Simulation summary

vdW-DF-cx+SOC gives tetragonal MnCr3Ga4 [P4/mmm] a density of states within about 0.2 eV of the Fermi level of 0.665 states/eV per atom, a largest spin moment on one atom of 2.499 μB and a largest orbital moment on one atom, in size of 0.043 μB.

MS2 gives Zr4GaSiC2 [P-6m2] a density of states within about 0.2 eV of the Fermi level of 0.347 states/eV per atom.

HSE06 predicts that NbNi3 [Pmmn] (+0.75% shear strain between [010] and [100]) has a density of states within about 0.2 eV of the Fermi level of 0.400 states/eV per atom, an energy relative to the unstrained cell of 0.079 meV/atom and a shear stress of 0.289 GPa.

LDA (VWN) gives YAl [Cmcm] a density of states within about 0.2 eV of the Fermi level of 1.197 states/eV per atom and a mean Fermi velocity of 2.674 10⁵ m/s.

LDA gives orthorhombic Ti2CuAl [Pmmm] (at 8 GPa) a density of states within about 0.2 eV of the Fermi level of 0.838 states/eV per atom.

r²SCAN predicts that trigonal Cr2PdTe6 [P-31m] (at 8 GPa) has a density of states within about 0.2 eV of the Fermi level of 0.330 states/eV per atom, a spin polarisation near the Fermi level of 33.81 % and a largest spin moment on one atom of 2.620 μB.

GGA-PBEsol gives hexagonal ScSnN [P-6m2] (at 10 GPa) a density of states within about 0.2 eV of the Fermi level of 0.200 states/eV per atom.

SCAN predicts that orthorhombic AlBiS [Cmc21] (-3% biaxial strain in the (001) plane) has a density of states within about 0.2 eV of the Fermi level of 0.126 states/eV per atom and a mean in-plane stress, positive in tension of -3.083 GPa.

HLE17 predicts that rhombohedral Pd3Si4 [R-3m] has a density of states within about 0.2 eV of the Fermi level of 0.376 states/eV per atom.

r²SCAN predicts that monoclinic TaW2Ti4Cu2 [C2/m] has a density of states within about 0.2 eV of the Fermi level of 0.962 states/eV per atom.

vdW-DF2 gives monoclinic CoRuP2 [P21/m] (+0.5% uniaxial strain along [010]) a density of states within about 0.2 eV of the Fermi level of 0.340 states/eV per atom.

rev-vdW-DF2 predicts that rutile-type ruthenium oxide (-3% biaxial strain in the (001) plane) has a density of states within about 0.2 eV of the Fermi level of 0.531 states/eV per atom.

GGA-PBEsol predicts that tetragonal Ti3Mn2Pd [P4/mmm] (remark: doubtful: the average over energy may be far from the value at the Fermi level itself, and can even change the other way) has a density of states within about 0.2 eV of the Fermi level of 0.465 states/eV per atom.

GGA-PBEsol predicts that cubic Ni3Ga [Fm-3m] has a density of states within about 0.2 eV of the Fermi level of 0.773 states/eV per atom and a mean Fermi velocity of 3.066 10⁵ m/s.

GGA-PBEsol gives rhombohedral Pt2NiGe3 [R3m] a density of states within about 0.2 eV of the Fermi level of 0.606 states/eV per atom.

GGA-PBEsol gives Ag3AuSe2 [R32] a density of states within about 0.2 eV of the Fermi level of 0.065 states/eV per atom.

rev-vdW-DF2 predicts that orthorhombic Sr2AuSn [Amm2] (remark: doubtful: it relaxed to a cell whose proportions differ from the given one's by over 8%) has a density of states within about 0.2 eV of the Fermi level of 0.954 states/eV per atom and a mean Fermi velocity of 2.834 10⁵ m/s.

GAM gives tetragonal Zr8Mo [I4/mmm] a density of states within about 0.2 eV of the Fermi level of 1.758 states/eV per atom.

GGA-PBEsol gives tetragonal Ta4Rh [I4/m] (+3% biaxial strain in the (001) plane, other dimensions held) a density of states within about 0.2 eV of the Fermi level of 0.787 states/eV per atom, an energy relative to the unstrained cell of 43.64 meV/atom and a mean in-plane stress, positive in tension of 13.09 GPa.

r²SCAN gives cubic TiRh2Ga [Fm-3m] a density of states within about 0.2 eV of the Fermi level of 0.780 states/eV per atom and a mean Fermi velocity of 2.675 10⁵ m/s.

r2SCAN+D3(BJ) gives monoclinic Pt3Se4Te2 [Cm] (at 6 GPa) a density of states within about 0.2 eV of the Fermi level of 0.296 states/eV per atom.

rMS-RPBEl predicts that trigonal In3AlN3Sb [P3m1] has a density of states within about 0.2 eV of the Fermi level of 0.189 states/eV per atom.

LDA gives trigonal CoAgAl [P3m1] a density of states within about 0.2 eV of the Fermi level of 0.716 states/eV per atom, a spin polarisation near the Fermi level of -47.31 % and a largest spin moment on one atom of 1.745 μB.

GGA-PBEsol predicts that tetragonal La2Ni3ZnSb4 [P-4m2] (+0.5% uniaxial strain along [110]) (remark: doubtful: the average over energy may be far from the value at the Fermi level itself, and can even change the other way) has a density of states within about 0.2 eV of the Fermi level of 0.399 states/eV per atom.